NaAgLiRhH6 [P3m1] by HSE12s (remark: doubtful: it includes the strain energy of another functional's geometry) -> ΔH_mix relative to Na₂LiRhH₆ (P3̄m1) and Ag₂LiRhH₆ (P3̄m1) 6.441 meV/atom